Hf3InN (space group Cmcm) | r2SCAN meta-GGA | ΔE_f: -1.0 eV/atom
Ba3LaPu2O9 (space group P3m1) | r2SCAN+U | ΔE_f: -3.3 eV/atom
tantalum ruthenium sulfide TaRuS4 (space group Pmn2_1) | r2SCAN+rVV10 | ΔE_f: -0.9 eV/atom
Sb3AsSe6 (space group P21/m) | r2SCAN+rVV10 | ΔE_f: -0.2 eV/atom
calcium cerium niobium oxide Ca2CeNbO6 (space group Pc) | r2SCAN+U | ΔE_f: -3.5 eV/atom
thallium mercury zinc iodide Tl2HgZn2I6 (space group P-1) | r2SCAN+rVV10 | ΔE_f: -0.6 eV/atom
CuGa5 intermetallic (space group Cmmm) | r2SCAN meta-GGA | ΔE_f: 0.1 eV/atom
TiAu2 intermetallic (space group I4/mmm) | r2SCAN meta-GGA | ΔE_f: -0.5 eV/atom
Na2MgP2O7 (space group R32) | r2SCAN meta-GGA | ΔE_f: -2.5 eV/atom
CaPtGaAl2 intermetallic (space group I4mm) | r2SCAN meta-GGA | ΔE_f: -0.8 eV/atom
strontium rhodium silicide SrRh2Si9 (space group C2/c) | r2SCAN meta-GGA | ΔE_f: -0.4 eV/atom
ZrTiFe2 intermetallic (space group P4/mmm) | r2SCAN meta-GGA | ΔE_f: -0.1 eV/atom
rubidium cobalt fluoride Rb2CoF6 (space group Fm-3m) | r2SCAN+U | ΔE_f: -2.5 eV/atom
K2Fe(PO4)2 (space group P-3) | r2SCAN+U | ΔE_f: -2.2 eV/atom
mercury platinum oxide HgPtO2 (space group R-3m) | r2SCAN meta-GGA | ΔE_f: -0.4 eV/atom
calcium zirconium molybdenum oxide Ca2ZrMoO6 (space group P2_1/c) | r2SCAN+U | ΔE_f: -3.2 eV/atom
Rb5CuO2(CO3) (space group Pmm2) | r2SCAN meta-GGA | ΔE_f: -1.5 eV/atom
Pd8Si2S (space group C2/m) | r2SCAN meta-GGA | ΔE_f: -0.5 eV/atom
Fe3NiRh12 (space group P4/mmm) | r2SCAN meta-GGA | ΔE_f: -0.1 eV/atom
C12H11IO (space group P-1) | r2SCAN+rVV10 | ΔE_f: 0.0 eV/atom
K3NiBrF6 (space group P4/mbm) | r2SCAN+U | ΔE_f: -2.3 eV/atom
CuCo2FeCr8S16 (space group R3m) | r2SCAN meta-GGA | ΔE_f: -0.9 eV/atom
strontium aluminum tin telluride Sr2AlSnTe5 (space group Cmc2_1) | r2SCAN+rVV10 | ΔE_f: -1.1 eV/atom
La4O4Se3 (space group Amm2) | r2SCAN meta-GGA | ΔE_f: -3.1 eV/atom